First-principles data

r2SCAN+rVV10 run on otherwise clean Si(001)-2×1, with its top layer of Ge, reaction GaCH3* → Ga* + CH3* (decomposition of an adsorbed fragment; the group's CH3 moves to a surface Ge atom that is two bonds from its site) bridging the two atoms of one dimer (Ge and Ge), 2.36 nm² cell (remark: the surface rearranged as it relaxed) finished: C-Ge distance at the transition state (a bond that the reaction forms) = 2.54 Å, Ga-C distance at the transition state (a bond that the reaction breaks) = 2.16 Å, lower bound on the transition state's imaginary frequency = 212 cm-1